1. clean tungsten (110) surface, reaction EtOH → C2H5O* + H* (by C-H scission; EtOH = ethanol), 1.13 nm² supercell: r²SCAN+rVV10 net Bader charge of the reacting W atom at the TS 0.25 e, net Bader charge of the reacting C atom at the TS -0.23 e, net Bader charge of the reacting H atom at the TS -0.16 e